{"formula": "anti-aligned bilayer HfSe2 under interlayer sliding (initial stacking AbC AcB, final stacking AbC BaC)", "case": "out-of-plane pressure of 1 GPa, stacking labeled bottom to top, anions in uppercase", "xc": "LDA", "remark": "not checked against measurements", "lattice constant (fixed at the lone layer's) [Å]": 3.674, "change in the electrostatic potential step (vacuum above minus below) [mV]": -245.4, "switchable 2D polarization (half the magnitude of the change in the vertical dipole per area) [pC/m]": 1.086, "sliding barrier [meV per unit cell]": 18.23, "sliding barrier per area [meV/Å²]": 1.559, "peak interlayer shear stress [MPa]": 371}
{"formula": "the aqueous cleavage of the Si-O bond of Si(OH)F2-OSiH3 (a cluster model of SiO2) by acid hydrolysis with H3O⁺", "case": "3 further explicit waters, etchant at 1 mol/L, associative path", "xc": "ωB97M-V/C-PCM//B3LYP-D4", "remark": "this method missed its lab check; probably too high, as the hydronium must stay beside the bond", "Gibbs energy of the fourth transition state relative to the separated reactants (Si-O breaks and H transfer, 25 °C) [kJ/mol]": 80.0, "Gibbs energy of the product complex relative to the separated reactants (25 °C) [kJ/mol]": 60.4}
{"formula": "clean (001)-oriented C54 TiSi2 surface", "case": "surface Ti atom (bonded to H and 8 Si, and to C and Ga of the adsorbate; 0.1 Å above the adsorbate-free surface's top heavy atom) beside intact adsorbed GaMe3, coverage = 0.64/nm2", "xc": "PBEsol ΔSCF on r2SCAN+rVV10 geometries", "remark": "its lab check passed, but had no case like this; the thin slab distorts; the surface is metastable, as it has a lower form; its calibration, in a metal, may not carry over; at best metastable, as a reacted form is lower", "core-level Ti 2p3/2 binding energy (from the Fermi level, calibrated to one measured line) [eV]": 453.98}
{"formula": "Mg/Ta co-substituted wurtzite AlN with cation-site fractions of 33.3% Mg and 16.7% Ta", "case": "zero stress, single Al24Mg16Ta8N48 SQS, lowest-energy unconstrained switching path found, 48 f.u. reversed", "xc": "r2SCAN+rVV10", "remark": "the saddle is unconfirmed", "volume per cation site (at the transition state) [Å³]": 22.60, "c/a ratio (at the transition state)": 1.397, "calculated band gap (at the transition state) [eV]": 1.8}
{"formula": "surface reaction Al(CH₃)₂(ads) + RuF₅(ads) → Al(CH₃)₂F(ads) + RuF₄(ads) on Ru(0001)", "xc": "harmonic transition-state theory on r2SCAN+rVV10//rev-vdW-DF2", "remark": "the same calculation in rev-vdW-DF2 missed its lab check on barriers; only an estimate, as no saddle converged; a reactant or product has no intact minimum", "log10 of the forward rate constant in s⁻¹ (200 °C, per site at unit coverages)": 13.0, "log10 of the forward rate constant in s⁻¹ (300 °C, per site at unit coverages)": 13.1, "log10 of the forward rate constant in s⁻¹ (400 °C, per site at unit coverages)": 13.1}
{"formula": "amorphous InGaZnO4 (cooled at 270 K/ps)", "case": "O vacancy (charge +1; the missing O was bonded to 1 Ga and 2 Zn; nearest metals Ga at 1.6 Å, Zn at 2.0 Å, Zn at 2.4 Å, Ga at 2.7 Å and Ga at 2.7 Å)", "xc": "HSE06", "remark": "not checked against measurements; a learned potential made the glass", "energy relative to the mean of the two neighbouring charge states (positive if this form is never stable) [eV]": 0.64}
{"formula": "Ti-doped t-Hf0.5Zr0.5O2 (P42/nmc, 6.25% Ti on cation sites)", "case": "lattice-matched to the polar phase's (001) plane under 0% biaxial strain, own minimum-energy orientation, cation disorder from a single Hf15Zr15Ti2O64 SQS", "xc": "r2SCAN+rVV10", "remark": "this method missed its lab check", "energy relative to the polar Pca21 film [meV per formula unit]": 41.5}
{"formula": "the reaction Al(CH3CH(CH2)CH3)2(iPr-amd)* → Al(CH3CH(CH2)CH3)2* + iPr-amd* on Al/Ni-terminated NiAl(110)", "case": "iPr-amd: N,N'-diisopropylacetamidinate", "xc": "rev-vdW-DF2", "remark": "this method missed its lab check; a much lower path may exist; only an estimate, as no saddle converged", "activation barrier from the adsorbed reactant [eV]": 1.47, "energy of the transition state relative to the gas-phase reactant [eV]": 0.36}
{"formula": "Si dangling bond (backed by two N and one O) with P in place of the Si near the interface of SiO2 on Si3N4", "case": "a-Si3N4 side of interface 2, d = 0.7 Å", "xc": "HSE06", "remark": "one site in one model", "net spin moment (charge state +1) [μB]": 1, "length of the P atom's shortest bond, to O (charge state +1) [Å]": 1.549, "intrinsic atomic orbital (IAO) charge of the P atom (charge state +1) [e]": 1.52, "largest Hirshfeld spin of one atom, on P (charge state +1) [μB]": 0.53}
{"formula": "CoSi2(001)/Pca2_1-Hf0.5Zr0.5O2(001)/CoSi2(001) junction in short circuit with Si termination of both electrodes", "case": "monodomain ordered-alloy film 6 cation layers thick, fluorite-type CoSi2 strained into registry with it, atomically sharp interfaces, cubic fluorite taken as zero polarization", "xc": "r2SCAN+rVV10", "remark": "not checked against measurements; the electrode is strained by up to 5.1%; the film is so thin that its interfaces distort its middle", "out-of-plane electric field in the film (negative if it opposes the polarization) [MV/cm]": -0.7}
{"formula": "amorphous In-Ga-Zn oxide (In:Ga:Zn = 3:1:2)", "case": "O atom (bonded to 2 In, 1 Ga and 1 Zn; 2.97 Å from the defect) at an O vacancy holding one H (charge +1; as H on metal; the missing O was bonded to 2 In and 2 Zn; nearest metals Zn at 1.9 Å, In at 2.1 Å, In at 2.9 Å, Zn at 3.1 Å and Ga at 3.1 Å)", "xc": "LAK on r2SCAN geometries", "remark": "such values missed their lab check; a learned potential made the glass", "quadrupole coupling C_Q of ¹⁷O [MHz]": 1.41}
{"formula": "amorphous Al2O3 on amorphous InGaZnO4", "case": "O atom (bonded to 3 Al at 1.78 to 1.89 Å; 2.9 Å from the defect's centre; 5.3 Å into the amorphous Al2O3 from the interface) at an O vacancy with added Cl (charge +1; 5.2 Å into the amorphous Al2O3 from the interface) in a stack", "xc": "HSE06", "remark": "one small model of the interface", "intrinsic-atomic-orbital (IAO) charge of O (ground state) [e]": -0.88}
{"formula": "gas-phase dissociative electron attachment e⁻ + BH2Me → BH2⁻ + CH3", "xc": "ωB97M-V//ωB97X-D3(BJ)", "remark": "not checked against measurements; a ground state's spin is unsure", "thermochemical threshold energy at 0 K [eV]": 4.30}
{"formula": "the reaction CH2CHO* → CH2CO* + H* on Cu(111)", "xc": "optB88-vdW//rev-vdW-DF2", "remark": "not checked against measurements", "reaction energy (each species adsorbed separately) [eV]": 0.73}
{"formula": "cubic BN", "case": "Al at the B position, electrically neutral", "xc": "HSE06 (partly with r2SCAN force constants) + T-matrix and Boltzmann transport", "remark": "the same calculation in r2SCAN missed its lab check", "lattice thermal conductivity at 300 K (1e17 defects/cm³) [W/(m K)]": 903, "lattice thermal conductivity at 300 K (1e18 defects/cm³) [W/(m K)]": 884, "lattice thermal conductivity at 300 K (1e19 defects/cm³) [W/(m K)]": 769, "lattice thermal conductivity at 300 K (1e20 defects/cm³) [W/(m K)]": 480, "lattice thermal conductivity at 300 K (1e21 defects/cm³) [W/(m K)]": 212}
{"formula": "a-InGaO (In:Ga = 1:2)", "case": "Ga atom (neighbours O at 1.81, 1.84, 1.93 and 2.14 Å; H at 1.72 Å; nearest metal Ga at 2.78 Å; 1.72 Å from the defect) at an O vacancy holding one H (charge +1; as H on metal; the missing O was bonded to 4 Ga; nearest metals Ga at 1.8 Å, Ga at 2.0 Å, Ga at 2.2 Å, Ga at 2.2 Å and Ga at 3.3 Å)", "xc": "LAK ΔSCF on r2SCAN geometries", "remark": "not checked against measurements; a learned potential made the glass; without the cell's charged background, about 0.2 eV higher per unit of positive charge", "core-level Ga 2p binding-energy shift (relative to its element's mean in the defect-free film) [eV]": -0.02}